(11$\bar{2}$0) trigonal PbCoRuO$_{6}$ surface (P312), t$_{film}$ = 5.0 Å; CHGNet 0.3.0 (machine-learned potential); surface energy: 0.29 J/m²
(1 0 0) orthorhombic NiSrGe$_{2}$ surface (Cmmm), t$_{film}$ = 10.3 Å; WC (remark: doubtful: it includes the strain energy of another functional's geometry); surface energy: 1.06 J/m²
(1 0 0) monoclinic Ag$_{3}$PtMg$_{2}$O$_{6}$ surface (C2/m), t$_{film}$ = 7.6 Å; MACE-MPA-0 (machine-learned potential); surface energy: 0.77 J/m²
CsO2Cl (Cmcm), (100) surface, 16.2 Å film; DFT (r2SCAN); surface energy: 0.23 J/m²
(1 0 0) monoclinic MgBa$_{2}$B$_{2}$S$_{6}$ surface (C2/m), t$_{film}$ = 9.9 Å; rSCAN (remark: doubtful: it includes the strain energy of another functional's geometry); surface energy: 0.45 J/m²
(1 0 0) tetragonal MgLiBN$_{2}$ surface (I$\bar{4}$m2), t$_{film}$ = 3.8 Å; HSEsol (remark: doubtful: it includes the strain energy of another functional's geometry); surface energy: 0.72 J/m²
(1 1 0) rock-salt SrPo surface, t$_{film}$ = 11.9 Å; DFT (PBEsol); surface energy: 0.60 J/m²
(11$\bar{2}$0) rhombohedral ordered ZnS$_{0.75}$Te$_{0.25}$ surface (R3m), t$_{film}$ = 9.8 Å; DFT (r2SCAN); surface energy: 0.33 J/m²
(0001) hexagonal InCa$_{3}$N$_{3}$ surface (P6$_{3}$/m), t$_{film}$ = 12.5 Å; hybrid DFT (HSE06); surface energy: 0.56 J/m²
(10$\bar{1}$0) rhombohedral Sc$_{2}$S$_{3}$ surface (R$\bar{3}$c), t$_{film}$ = 7.4 Å; vdW-DF-cx (remark: doubtful: it includes the strain energy of another functional's geometry); surface energy: 0.67 J/m²
(1 0 0) tetragonal Ag$_{2}$Pd$_{5}$Zr surface (I4/mmm), t$_{film}$ = 8.1 Å; hybrid DFT (HSE06) (remark: doubtful: it includes the strain energy of another functional's geometry); surface energy: 1.44 J/m²
(1 1 0) B2 CdAg surface, t$_{film}$ = 11.7 Å; PET-MAD-S 1.6 (machine-learned potential); surface energy: 0.79 J/m²
(0 1 0) monoclinic Al$_{3}$Ag$_{4}$ surface (Cm), t$_{film}$ = 7.4 Å; r2SCAN+D3(BJ); surface energy: 1.31 J/m²
(0 1 0) monoclinic V$_{2}$Ti$_{3}$C$_{5}$ surface (C2/m), t$_{film}$ = 4.2 Å; DFT (PBEsol); surface energy: 1.92 J/m²
YAgAl4Ge2 (R-3m), (11-20) surface, 4.2 Å film; DFT (PBEsol); surface energy: 1.07 J/m²
(11$\bar{2}$0) trigonal Sr$_{3}$SSe$_{2}$ surface (P$\bar{3}$m1), t$_{film}$ = 6.5 Å; DFT (r2SCAN); surface energy: 0.90 J/m²
(1 0 0) monoclinic ordered InP$_{0.4}$As$_{0.6}$ surface (C2), t$_{film}$ = 14.2 Å; hybrid DFT (HSE06); surface energy: 0.88 J/m²
(1 0 0) orthorhombic Ir$_{5}$V surface (Cmmm), t$_{film}$ = 7.6 Å; PET-MAD-S 1.6 (machine-learned potential); surface energy: 3.20 J/m²
(0 0 1) orthorhombic BiIn$_{2}$Sr surface (Pmmn), t$_{film}$ = 15.2 Å; PET-OMat-S (machine-learned potential); surface energy: 0.42 J/m²
(1 0 0) tetragonal Al$_{5}$Pd$_{2}$Zr surface (I4/mmm), t$_{film}$ = 6.1 Å; MACE-MPA-0 (machine-learned potential); surface energy: 1.55 J/m²
V4NiGa (Cmmm), (100) surface, 7.8 Å film; DFT (LDA) (remark: doubtful: it includes the strain energy of another functional's geometry); surface energy: 2.66 J/m²
(10$\bar{1}$0) hexagonal Sr$_{6}$SiSn$_{2}$ surface (P$\bar{6}$2m), t$_{film}$ = 22.4 Å; DFT (PBEsol); surface energy: 0.65 J/m²
(10$\bar{1}$0) trigonal MgBa$_{2}$F$_{6}$ surface (P$\bar{3}$m1), t$_{film}$ = 14.9 Å; DFT (r2SCAN); surface energy: 0.71 J/m²
(0 1 0) orthorhombic HgCd$_{2}$Te$_{3}$ surface (Imm2), t$_{film}$ = 20.7 Å; DFT (PBEsol); surface energy: 0.27 J/m²
(1 1 0) monoclinic Nb$_{2}$Y$_{2}$C$_{3}$ surface (C2/m), t$_{film}$ = 9.7 Å; DFT (r2SCAN); surface energy: 2.08 J/m²
(10$\bar{1}$0) rhombohedral Au$_{2}$NiMg$_{4}$ surface (R$\bar{3}$m), t$_{film}$ = 6.4 Å; HSEsol (remark: doubtful: it includes the strain energy of another functional's geometry); surface energy: 1.19 J/m²
(1 0 0) tetragonal MgCs$_{2}$Br$_{4}$ surface (I4/mmm), t$_{film}$ = 13.4 Å; DFT (LDA); surface energy: 0.23 J/m²
(1 0 0) tetragonal BiNi$_{2}$LaSb surface (P4/nmm), t$_{film}$ = 9.1 Å; DFT (r2SCAN); surface energy: 0.75 J/m²
(1 1 0) monoclinic Mo$_{3}$W$_{6}$Nb$_{2}$ surface (C2/m), t$_{film}$ = 8.8 Å; hybrid DFT (HSE06) (remark: doubtful: it includes the strain energy of another functional's geometry); surface energy: 3.56 J/m²
Ru3Rh3Co2 (R-3m), (11-20) surface, 4.0 Å film; SevenNet-l3i5 (machine-learned potential); surface energy: 2.45 J/m²
(0 1 0) orthorhombic Ga$_{2}$Pd$_{8}$Ge surface (Immm), t$_{film}$ = 10.5 Å; hybrid DFT (HSE06) (remark: doubtful: it includes the strain energy of another functional's geometry); surface energy: 1.28 J/m²
(10$\bar{1}$0) hexagonal NiCsI$_{3}$ surface (P6$_{3}$/mmc), t$_{film}$ = 6.8 Å; DFT (r2SCAN) (remark: not the ground state); surface energy: 0.09 J/m²